{"formula": "AlTiSe3", "sg": "Pm", "xc": "r2SCAN+rVV10", "average volume per atom [Å³/atom]": 22.8}
{"formula": "AsPdV", "sg": "P-62m, hexagonal", "xc": "LDA", "K0 [GPa]": 171}
{"formula": "NaRu2O4", "sg": "Pnma", "case": "no spin", "xc": "r2SCAN", "average volume per atom [Å³/atom]": 10.4}
{"formula": "CaLa3Mg5", "sg": "I41/amd, tetragonal", "xc": "r2SCAN", "remark": "the magnetic order is undecided", "net magnetization [μB per atom]": 0.00}
{"formula": "N5Sc3W", "sg": "P1, triclinic", "xc": "r2SCAN", "theoretical band gap [eV]": 1.76}
{"formula": "Sc2FePt", "sg": "Fm-3m", "case": "double counting: fixed, bands: pbesol, kelvin: 600", "xc": "PBEsol+DMFT at 600 K with a fixed double counting", "magnetic-ion share of the DMFT DOS at the gap edge where that share is smaller (0 if gapless or if a wide band sets the gap) [%]": 0.00}
{"formula": "hexagonal BiO4P", "sg": "P3121, trigonal", "xc": "r2SCAN", "E_form [eV atom⁻¹]": -2.08, "measured": "BiO4P (monoclinic, P21/c): formation enthalpy -1173 kJ/mol"}
{"formula": "O7Ta2Ti", "sg": "P21/c, monoclinic", "case": "without spin polarization", "xc": "r2SCAN+rVV10", "E_form [eV atom⁻¹]": -3.20}
{"formula": "CoPd5Te", "sg": "P4/mmm, tetragonal", "case": "double counting: fixed, bands: r2scan, kelvin: 600", "xc": "r2SCAN+DMFT at 600 K with a fixed double counting, paramagnetic", "Eg (DMFT, paramagnetic) [eV]": 0.0, "largest screened local moment along one axis from paramagnetic DMFT [μ_B]": 1.91, "largest instantaneous local magnetic moment along one axis from DMFT [μ_B]": 1.99}
{"formula": "Ir2O6Pt", "sg": "P42/mnm, tetragonal", "xc": "r2SCAN", "average volume per atom [Å³/atom]": 10.7}
{"formula": "LaNaO6ScTa", "sg": "Pc, monoclinic", "xc": "r2SCAN", "calculated density [g/cm³]": 6.35, "E_hull (compound itself excluded from the hull) [meV/atom]": -3, "cohesive energy (E_coh) [eV atom⁻¹]": 6.77}
{"formula": "CuIr3O8", "sg": "Immm, orthorhombic", "xc": "r2SCAN", "K0 [GPa]": 250}